Simulation summary

[r²SCAN on r²SCAN+rVV10 geometries] bare, unpassivated (-111) surface of the monoclinic polymorph of HfO2, F atom (bonded to Mo, and to Hf of the surface; one of 3 alike) of intact adsorbed MoF6, adsorbed at an areal density of 0.76/nm² (remark: at best metastable, as a reacted form is lower): initial-state Bader charge of F (no core hole) = -0.67 e, Bader charge on core-ionised F, counting the hole's positive charge = 0.00 e, adsorbate's uptake of Bader electrons in response to core ionisation (overstates the charge transfer) = 0.26, peak-to-peak variation of the initial-state fluorine 1s shift among like atoms = 0.19 eV